First-principles data

With PBEsol on HSE06 geometries, we obtain for phosphorus incorporated on the silicon sublattice adjacent to phosphorus incorporated on the silicon sublattice in tetragonal hafnium orthosilicate (I4_1/amd) (charge +1, spin 1/2, about C1 symmetry, nucleus: P with 4 O at 1.60 to 1.68 Å, part of the defect and with the most spin) (remark: this charge is never the stable one; the isotropic part lacks core polarization; in a test radical the isotropic part was over 25% off the all-electron value) an isotropic ³¹P hyperfine coupling constant of 2774 MHz and a dipolar ³¹P hyperfine coupling T (A∥ = A_iso + 2T) of 112 MHz.

Calculations on Be migration by the vacancy mechanism in TiAl3 (I4/mmm) (on Al's site, paired with a vacancy of Al) with optB86b-vdW on r²SCAN geometries (remark: not checked against measurements; activation energies built on it missed their lab check) yield a migration barrier within the (001) plane of 1.12 eV, an Em (3D), upper bound of 1.34 eV and a highest transition-state energy among the impurity hops, referenced to the ground-state impurity–vacancy complex of 1.16 eV.

Calculations on barium incorporated on the zinc sublattice in tetragonal zinc orthostannate (P4_122) (4c Wyckoff site, 4 O neighbors, mean distance 1.99 Å) with r²SCAN yield a distance between Ba and its nearest neighbor O in the +1 charge state of 2.34 angstrom, an off-center distance of the Ba dopant, charge state +1 of 0.09 angstrom, a distance between Ba and its nearest neighbor O in the 0 charge state of 2.34 angstrom and an off-center distance of the Ba dopant, charge state 0 of 0.07 angstrom.

Calculations on the etch step (*O)3SiF + CF2(g) → (*O)2SiF-CF2-*O (CF2 inserting into the Si-O back bond) on amorphous SiO2 surface with a coverage of 4.1 OH/nm² (Si centre, initial bonds to F/O/O/O of 1.58/1.60/1.61/1.63 Å, 1.60 Å bond ruptured, surface supercell of 1.45 nm²) with r²SCAN+rVV10 (remark: one patch of a glass that a learned potential made; one site of one small amorphous model; the reference surface relaxed to a lower form; the surface is metastable, as it has a lower form; charges from the smooth valence density) yield a net charge of the gas-derived atoms at the transition state from Bader analysis of -0.09 e and a total Bader charge Q of the gas-derived atoms in the adsorbed-product structure of -0.13 e.

Calculations on an ordered monolayer of the sulfonic acid C10H5F17O3S (R-SO3H → RSO3* + H*, R = 1H,1H,2H,2H-perfluorodecyl, H* on a surface anion) on clean wz-ZnO(10-10) surface (areal density 2.39 nm⁻², 2-molecule supercell) with rev-vdW-DF2 (remark: this kind of calculation missed its lab check; such changes were mostly too negative) yield a change in work function after coating, taken as the vacuum-level step with band bending neglected of 0.59 eV.

With HSE, we obtain for hafnium incorporated on the aluminum sublattice adjacent to a vacancy on the aluminum sublattice in α-aluminium oxide (charge +2, spin 2, about C1 symmetry, nucleus: Al with 6 O at 1.82 to 1.95 Å, 1.95 Å from the atom with the most spin, mean of 2 alike) (remark: the ground state is unsure) a ²⁷Al CQ of -3.05 MHz, an electric field gradient asymmetry parameter of 0.86, a site spin magnetisation (Voronoi-cell integration) of -0.009 electrons, a s-projected spin magnetization within the atom's PAW sphere of -0.004 electrons, a net p-electron spin within the atom's projector augmented-wave sphere of -0.007 electrons and a d-orbital spin population in the atom's PAW sphere of -0.001 electrons.

With ωB97M-V/SMD//B3LYP-D4, we obtain for the first transition state for Ta-O bond cleavage by F⁻ in the Ta2O5 cluster model TaO(OH)2-OTaO(OH)2 in water (3 further explicit waters, etchant at 1 mol/L, a path on which the metal first binds the new group; at this point: Ta-F forms) a Wiberg bond index (WBI) for the Ta-O bond to the departing group of 0.68 and a Wiberg bond order of the Ta–F bond being formed of 0.04.

Calculations on Li diffusion within the Σ5 symmetric tilt grain boundary with (310) boundary plane and [001] tilt axis in fcc Rh with GGA-PBEsol (remark: the same calculation in r2SCAN missed its lab check) yield an energy of the segregated solute minus that at its most stable site in bulk Rh of -0.34 eV.

With r²SCAN, we obtain for As on Ge's site next to B on Ge's site in diamond-cubic Ge (Fd-3m) (at the measured lattice, charge 0, C3v symmetry, local vibrational mode: the 2nd highest of 2) a harmonic vibrational wavenumber of 468 cm^-1, a harmonic vibrational frequency (64-site supercell, single k-point) of 449 cm^-1 and a harmonic wavenumber ν̃ after ¹¹B → ¹⁰B isotope substitution of the defect boron atom of 490 cm^-1.

Calculations on a Ga atom (bonded to 4 O; 3.89 Å from the defect) at an O vacancy (charge 0; the missing O was bonded to 1 In and 2 Ga; nearest metals Ga at 1.6 Å, In at 1.7 Å, Ga at 1.9 Å, Ga at 3.0 Å and Ga at 3.4 Å) in amorphous In-Ga oxide (In:Ga = 1:2) with r²SCAN (remark: not checked against measurements; a learned potential made the glass; with the core hole its sign may differ) yield an initial-state ΔBE(Ga 1s) vs. the Ga mean in the defect-free film of 0.28 eV and a change in the atom's initial-state Ga 1s binding energy on introducing the defect of 0.14 eV.

Calculations on monoclinic (P21/c) Hf0.5Zr0.5O2 with Ca on 3.12% of the cation sites and Ta on 6.25% of the cation sites (stress-free, one quasi-random Zr15Hf14Ta2CaO64 cell) with r²SCAN+rVV10 yield a Bader charge of Ta (average) of 3.04 e, a Bader charge of Hf (average) of 2.72 e, a Bader charge of Zr (average) of 2.68 e, a Bader charge of Ca (average) of 1.57 e and a Bader charge of O (average) of -1.34 e.

Calculations on a Zn atom (bonded to 5 O; 3.84 Å from the defect) at an O vacancy with one H 2.0 Å away (charge -1; as H on metal; the missing O was bonded to 1 In and 2 Ga; the metals nearest to the vacant site are Ga at 1.5 Å, In at 1.6 Å, Ga at 2.3 Å, Ga at 3.3 Å and Zn at 3.6 Å) in amorphous mixed oxide of indium, gallium and zinc in the atomic proportions 1:4:1 with HSE06 on r²SCAN geometries (remark: such values missed their lab check; a learned potential made the glass; metals trap two of the electrons, and in HSE06 such forms are almost never as stable as charge +1) yield a C_Q(⁶⁷Zn) of -17.0 MHz.